DFT results

With DFT (r2SCAN), we obtain for full-Heusler YPd2Bi a net spin moment of 0.00 μB/atom. Calculations on K2LiBO3 in C2/m with DFT (r2SCAN) yield a net spin moment of 0.00 μB/atom. With DFT (PBE), we obtain for TbNiGe2 in Cmcm (remark: 4f moments left out) a net spin moment of 0.00 μB/atom. Calculations on NaB2CN in Pmmn with DFT (r2SCAN) yield a net spin moment of 0.00 μB/atom. With DFT (r2SCAN), we obtain for Np2Mo3Si4 in P21/c a net spin moment of 0.76 μB/atom. Calculations on CsCl-type lithium fluoride with DFT (r2SCAN) yield a net spin moment of 0.00 μB/atom. With DFT (r2SCAN), we obtain for RbKIF2 in I4/mmm a net spin moment of 0.00 μB/atom. With DFT (r2SCAN), we obtain for Ba5Al9 in R-3m a net spin moment of 0.00 μB/atom. With DFT (PBE), we obtain for TmPdZn in P-62m (remark: 4f moments left out) a net spin moment of 0.00 μB/atom. Calculations on MgNbS2Cl in P3m1 with r2SCAN+rVV10 yield a net spin moment of 0.00 μB/atom. Calculations on La5Pb3Se in P63/mcm with DFT (r2SCAN) yield a net spin moment of 0.11 μB/atom. Calculations on KFeOF2 in Cm with r2SCAN+U yield a net spin moment of 0.00 μB/atom.